{"formula": "Pd5Sn", "sg": "C2/m", "xc": "DFT-r2SCAN", "distance from palladium to the closest atom in its first coordination shell [Å]": 2.769, "longest Pd–neighbour distance in the first coordination sphere [Å]": 2.853}